- amorphous SiO2 film surface with an areal OH density of 4.1/nm², reaction O-H* + Ru(PhEt)(Et-chd) → O-Ru(PhEt)(Et-chd·H)* (Ru(PhEt)(Et-chd) = (1-ethyl-1,4-cyclohexadiene)(ethylbenzene)ruthenium), 1.45 nm² cell, gas at 10 Pa: transition-state theory on ωB97M-V//r²SCAN+rVV10 (remark: r2SCAN+rVV10 missed its lab check on sticking probabilities; a higher saddle may lie on the way; a lower path may exist; an approximate top, which may be no true saddle; one patch of a glass that a learned potential made; the adsorbed and transition states count from slightly different forms of the surface; the slab has a lower form) Arrhenius activation energy of the reaction from the adsorbed state at 250 °C 0.45 eV, log10 of the rate constant from the adsorbed state in s⁻¹ at 250 °C 8.3, lg(r_f / s⁻¹) per site, reverse reaction excluded, T = 250 °C 4.1